First-principles data

r2SCAN predicts that Ge at the coincidence interface of Mo(110) with TiN(001) (one solute atom per 0.84 nm², matched at 12:10 surface cells, rotated by 26.2°, TiN strained by -1.9% and -4.1%) (remark: not checked against measurements; an idealized interface, with no sites tried inside the TiN) has a segregation energy from a substitutional site in bulk Mo (negative if bound) (most stable site) of -1.12 eV.

RPBE gives Cr impurity at the bcc-Mo Σ13(431)[$\bar{1}$11] STGB (1.01 nm² per solute atom) (remark: the same calculation in r2SCAN missed its lab check) a segregation energy from a substitutional site in bulk Mo (negative if bound) (most stable site) of -0.45 eV.